| crystal | symmetry | system | method | nearest H–V separation [Å] | nearest H–Al separation [Å] | nearest H–C separation [Å] | distance between the H atom and the closest V site of the perfect lattice [Å] |
|---|---|---|---|---|---|---|---|
| vanadium aluminium carbide | P6<sub>3</sub>/mmc, no. 194 | H at an interstitial site, most stable site, H next to 3 V and 3 Al and 1 C | DFT-r2SCAN | 1.93 | 2.10 | 2.21 | 1.95 |